Within r²SCAN on HSE06 geometries, a F-on-O substitution (FO) in monoclinic HfO2 in P2_1/c, no. 14 (charge 0, spin 1/2, on the O site with 3 Hf at a mean 2.08 Å, about C1 symmetry, nucleus: Hf with 6 O at 2.07 to 2.27 Å and 1 F at 2.21 Å, with the most spin) (remark: hardly checked against measurements for such a metal; the orbital term is left out, and may be large; the isotropic part lacks core polarization) is found to have an isotropic hyperfine coupling constant of ¹⁷⁷Hf of -13.9 MHz and an axial part (A∥ − A_iso)/2 of the ¹⁷⁷Hf hyperfine tensor of 5.43 MHz.